Simulation summary

| Compound | Space group | System | Theory | Remark | Result |
|---|---|---|---|---|---|
| Al4Hf2Zr | I4/mmm, no. 139 | lattice parameters set to ZrTa2Al4 values | HSE06 | - | electronic density of states near the Fermi level (within about 0.2 eV) 0.413 states/eV per atom |
| PtTaSe4 | P2/m, no. 10 | under 1 GPa pressure | LDA | - | electronic density of states near the Fermi level (within about 0.2 eV) 0.523 states/eV per atom |
| AuRuTi4 | P4/mmm, no. 123 | - | PBEsol | - | electronic density of states near the Fermi level (within about 0.2 eV) 0.638 states/eV per atom |
| Bi3PtNi | P2_1/m, no. 11 | under uniaxial strain of +1.5% in the [001] direction | HSE12s | - | electronic density of states near the Fermi level (within about 0.2 eV) 0.407 states/eV per atom |
| Ta3Ti4Nb2 | P-3m1, no. 164 | - | PBEsol | - | electronic density of states near the Fermi level (within about 0.2 eV) 1.825 states/eV per atom |
| YGe3 | Cmcm, no. 63 | under 2 GPa pressure | PBEsol | - | electronic density of states near the Fermi level (within about 0.2 eV) 0.310 states/eV per atom |
| Sn3Pb | I-42d | - | HSE12+SOC | doubtful: the k-mesh, or the interpolation on it, may be too coarse | electronic density of states near the Fermi level (within about 0.2 eV) 0.407 states/eV per atom |
| Bi2SnAgTe4 | P2/m, no. 10 | under 4 GPa pressure | WC | - | electronic density of states near the Fermi level (within about 0.2 eV) 0.565 states/eV per atom |
| NiCo3Nb4 | Amm2, no. 38 | - | r2SCAN | - | electronic density of states near the Fermi level (within about 0.2 eV) 0.949 states/eV per atom |
| Ni2Pd | C2/m, no. 12 | - | OFR2 | - | electronic density of states near the Fermi level (within about 0.2 eV) 1.405 states/eV per atom; spin polarisation near the Fermi level -79.58 %; highest spin magnetic moment among all atomic sites 0.772 μ_B |
| NiVZr2Ge2 | P-4m2, no. 115 | - | PBEsol | - | electronic density of states near the Fermi level (within about 0.2 eV) 0.833 states/eV per atom; spin polarisation near the Fermi level 10.86 %; highest spin magnetic moment among all atomic sites 0.619 μ_B; magnetocrystalline anisotropy energy (positive for an easy axis) -0.001 meV/atom; MCA energy density (+ easy axis, − easy plane) -0.013 MJ/m³; m_L (most magnetic element) -0.011 μ_B |
| Cu8Ag | R-3, no. 148 | - | r2SCAN | - | electronic density of states near the Fermi level (within about 0.2 eV) 0.286 states/eV per atom; ΔE (vs. I4/mmm phase) 11.73 meV/atom |